Computed values

ScCu2InO4 [C2/m, no. 12], under biaxial strain of +3% in the (010) plane | r²SCAN | volume: 13.8 Å³ per atom
Cu2S [Pn-3m, no. 224] | PBEsol+D3(BJ) | mean electron effective mass: 0.20 electron masses
WMoO6 [P2_1/m, no. 11], biaxially strained by +2.25% in the (001) plane, cell otherwise fixed | DFT-LDA | computed smallest direct gap: 2.222 eV
LaSb2NiO6 [R3, no. 146], at p = 7.5 GPa | GGA-PBEsol | lattice constant a: 5.660 Å | lattice constant c: 13.58 Å | density: 7.102 g/cm³ | mean distance to the nearest neighbour: 2.110 Å | mean distance from the Ni site to its 6 nearest neighbours: 2.082 Å
NbMoSi4 [Cmmm], on the lattice of CoMoSi4 | GGA-PBEsol | density of states within about 0.2 eV of the Fermi level: 0.259 states/eV per atom | shear modulus (Hill average): 194.3 GPa | Young's modulus (Hill average): 476.2 GPa
Cr2W2O9 [Fddd, no. 70] | PBE+U | net magnetic moment: 0.00 μB per atom
ReSSe [P-6m2, no. 187] | DFT-LDA | formation energy: -0.28 eV per atom
Al2AsSb [P3m1, no. 156] | r²SCAN | transverse speed of sound in a polycrystal: 3.030 km/s | elastic Debye temperature: 338.1 K